Crystal & System & Functional & Mean C–Ga distance over 3 neighbors of the defect C atom in a 64-site cell with one k-point [angstrom] \\
\hline
zinc-blende GaAs & carbon-vacancy pair (C$_{As}$–V$_{As}$), Cs-symmetric defect, net charge +2 & RPBE at r2SCAN's lattice & 2.020 \\